First-principles data

Hf2Ti3CN4 in R-3m, Zr substituting for Hf, 16.7% Zr | r2SCAN meta-GGA | mean density of states in a window of roughly ±0.4 eV centred on EF 0.363 states/eV per atom
In3GaTe2Se2 in P3m1, iodine at the tellurium position (next to 3 Ga), 1-in-8 replacement | PBE+D3 (remark: doubtful) | total spin moment per cell 0.356 μ_B | maximum site-projected spin moment 0.022 μ_B